Calculated properties

- orthorhombic Au₂CuAgIn₄Te₈ (Amm2, orthorhombic), under biaxial strain of +2% in the (001) plane: PET-OMat-S+D3(BJ) (machine-learned potential) total energy per atom referenced to zero strain 2.885 meV atom⁻¹, average of the two in-plane principal stresses (tension taken as positive) 0.726 GPa
- eta-AuSn4 (Ccce), +1.5% shear strain between [010] and [001]: DFT (PBEsol) (remark: doubtful) total energy per atom referenced to zero strain 0.073 meV atom⁻¹
- orthorhombic MoAsP (Pca2₁, orthorhombic), under biaxial strain of -1% in the (001) plane: PET-MAD-S 1.6 (machine-learned potential) total energy per atom referenced to zero strain 2.839 meV atom⁻¹, average of the two in-plane principal stresses (tension taken as positive) -2.940 GPa
- ZrCd2 (I41/amd), -0.75% biaxial strain in the (001) plane: PET-OMAD-S (machine-learned potential) total energy per atom referenced to zero strain 0.729 meV atom⁻¹, average of the two in-plane principal stresses (tension taken as positive) -0.843 GPa
- trigonal MgCdHg₂Se₄ (P3m1, trigonal), under biaxial strain of -3% in the (0001) plane: PET-OMAD-S (machine-learned potential) total energy per atom referenced to zero strain 12.37 meV atom⁻¹, average of the two in-plane principal stresses (tension taken as positive) -2.383 GPa
- tetragonal Mn₃FeAl₄ (P4/mmm, tetragonal), under uniaxial strain of -4.5% in the [001] direction: DFT (PBEsol) total energy per atom referenced to zero strain 7.523 meV atom⁻¹, applied uniaxial stress (σ > 0 for tension) -3.086 GPa
- trigonal Ti₅Mo₄ (P3̄m1, trigonal), under biaxial strain of -1.2% in the (101̄0) plane: PET-OMat-S (machine-learned potential) total energy per atom referenced to zero strain 1.697 meV atom⁻¹, average of the two in-plane principal stresses (tension taken as positive) -1.554 GPa
- HfZrV6Ge4 (Amm2), +2.4% biaxial strain in the (001) plane, other dimensions held: MACE-MPA-0 (machine-learned potential) total energy per atom referenced to zero strain 14.21 meV atom⁻¹, average of the two in-plane principal stresses (tension taken as positive) 5.514 GPa
- orthorhombic NiPt (Amm2, orthorhombic), under uniaxial strain of -0.5% in the [001] direction: CHGNet 0.3.0 (machine-learned potential) total energy per atom referenced to zero strain 0.104 meV atom⁻¹, applied uniaxial stress (σ > 0 for tension) -0.499 GPa
- Ti3MoRu3Co (P4mm), +2% biaxial strain in the (100) plane: HSE06 hybrid DFT (remark: doubtful) total energy per atom referenced to zero strain 15.54 meV atom⁻¹, average of the two in-plane principal stresses (tension taken as positive) 8.581 GPa
- tetragonal YIr₂Si₂ (P4/nmm, tetragonal), under uniaxial strain of +2.4% in the [001] direction: PET-OMat-S (machine-learned potential) total energy per atom referenced to zero strain 5.103 meV atom⁻¹, applied uniaxial stress (σ > 0 for tension) 3.989 GPa
- tetragonal Ti₂Co₃Ni₂Al₃ (P4mm, tetragonal), under uniaxial strain of +4.5% in the [100] direction: CHGNet 0.3.0 (machine-learned potential) total energy per atom referenced to zero strain 3.766 meV atom⁻¹, applied uniaxial stress (σ > 0 for tension) 2.327 GPa
- orthorhombic MnFe₃ (Pmma, orthorhombic), +4.5% strain along the [100] axis, no transverse cell relaxation: MEAM (force field) total energy per atom referenced to zero strain 18.94 meV atom⁻¹, applied uniaxial stress (σ > 0 for tension) 10.81 GPa
- Nb3Au (Pm-3n), +3% biaxial strain in the (111) plane, other dimensions held: MACE-MPA-0 (machine-learned potential) total energy per atom referenced to zero strain 31.08 meV atom⁻¹, average of the two in-plane principal stresses (tension taken as positive) 8.657 GPa
- rhombohedral NiSbSn (R3̄m, rhombohedral), under biaxial strain of -1.5% in the (0001) plane: PET-OMAD-S (machine-learned potential) total energy per atom referenced to zero strain 2.006 meV atom⁻¹, average of the two in-plane principal stresses (tension taken as positive) -1.078 GPa
- tetragonal CoPt₂ (I4/mmm, tetragonal), under biaxial strain of +1% in the (001) plane: DFT (PBEsol) (remark: doubtful) total energy per atom referenced to zero strain 3.422 meV atom⁻¹
- pre-perovskite PbTiO₃ (I4/m, tetragonal), under uniaxial strain of -2.4% in the [001] direction: DFT (PBEsol) total energy per atom referenced to zero strain 4.198 meV atom⁻¹, applied uniaxial stress (σ > 0 for tension) -3.754 GPa
- monoclinic Si₅C₂Sn₃ (Cm, monoclinic), under uniaxial strain of +1% in the [010] direction: r2SCAN meta-GGA (remark: doubtful: the k-mesh, or the interpolation on it, may be too coarse) total energy per atom referenced to zero strain 0.478 meV atom⁻¹, applied uniaxial stress (σ > 0 for tension) -0.220 GPa
- delafossite LaCuO₂ (R3̄m, rhombohedral), under biaxial strain of +0.8% in the (101̄0) plane: r2SCAN meta-GGA total energy per atom referenced to zero strain 1.374 meV atom⁻¹, average of the two in-plane principal stresses (tension taken as positive) 1.508 GPa
- tetragonal Ti₄NiRh (P4/mmm, tetragonal), under biaxial strain of -3% in the (001) plane: r2SCAN meta-GGA total energy per atom referenced to zero strain 21.44 meV atom⁻¹, average of the two in-plane principal stresses (tension taken as positive) -6.880 GPa
- cubic NbO (Pm3̄m, cubic), under uniaxial strain of +1.5% in the [111] direction: PET-OMAD-S (machine-learned potential) total energy per atom referenced to zero strain 1.873 meV atom⁻¹, applied uniaxial stress (σ > 0 for tension) 3.342 GPa
- tetragonal Zr₂W₃TiC₆ (P4mm, tetragonal), under biaxial strain of -1% in the (100) plane: PET-OMat-S (machine-learned potential) total energy per atom referenced to zero strain 3.920 meV atom⁻¹, average of the two in-plane principal stresses (tension taken as positive) -5.604 GPa
- tetragonal Pd₂AuMg (P4₂/mmc, tetragonal), +1.5% strain along the [110] axis, no transverse cell relaxation: PET-MAD-S 1.6 (machine-learned potential) total energy per atom referenced to zero strain 2.213 meV atom⁻¹, applied uniaxial stress (σ > 0 for tension) 2.842 GPa
- tetragonal GdScSi (I4/mmm, tetragonal), under biaxial strain of +3% in the (001) plane: MACE-MPA-0 (machine-learned potential) total energy per atom referenced to zero strain 17.79 meV atom⁻¹, average of the two in-plane principal stresses (tension taken as positive) 3.925 GPa
- AuBe5-type UNi₅, under biaxial strain of +1.5% in the (111) plane: r2SCAN meta-GGA total energy per atom referenced to zero strain 5.638 meV atom⁻¹, average of the two in-plane principal stresses (tension taken as positive) 4.770 GPa
- Y4CNS2 (P2/m), +1.6% biaxial strain in the (001) plane, other dimensions held: PET-MAD-S 1.6 (machine-learned potential) total energy per atom referenced to zero strain 7.282 meV atom⁻¹, average of the two in-plane principal stresses (tension taken as positive) 3.835 GPa
- cubic perovskite SrNbO3 (Pm-3m), +2% biaxial strain in the (001) plane, other dimensions held: MACE-MPA-0 (machine-learned potential) total energy per atom referenced to zero strain 13.15 meV atom⁻¹, average of the two in-plane principal stresses (tension taken as positive) 7.332 GPa
- monoclinic TiNbSi₄ (C2/m, monoclinic), under biaxial strain of -1.5% in the (001) plane: MACE-MPA-0 (machine-learned potential) total energy per atom referenced to zero strain 5.066 meV atom⁻¹, average of the two in-plane principal stresses (tension taken as positive) -3.719 GPa
- hexagonal Na₂CO₃, under biaxial strain of -0.5% in the (0001) plane: BEEF-vdW total energy per atom referenced to zero strain 0.389 meV atom⁻¹, average of the two in-plane principal stresses (tension taken as positive) -0.672 GPa
- monoclinic Si (C2/m, monoclinic), +3.6% (010) biaxial strain, out-of-plane dimension fixed: PET-MAD-S 1.6 (machine-learned potential) total energy per atom referenced to zero strain 33.43 meV atom⁻¹, average of the two in-plane principal stresses (tension taken as positive) 6.497 GPa
- hexagonal ZrPtAl (P6̄2m, hexagonal), under uniaxial strain of -3% in the [11̄00] direction: DFT (PBEsol) total energy per atom referenced to zero strain 5.107 meV atom⁻¹, applied uniaxial stress (σ > 0 for tension) -2.764 GPa
- trigonal Ga₈Te₃Se₅ (P3m1, trigonal), under biaxial strain of +3% in the (0001) plane: r2SCAN+D3(BJ) total energy per atom referenced to zero strain 15.25 meV atom⁻¹, average of the two in-plane principal stresses (tension taken as positive) 2.974 GPa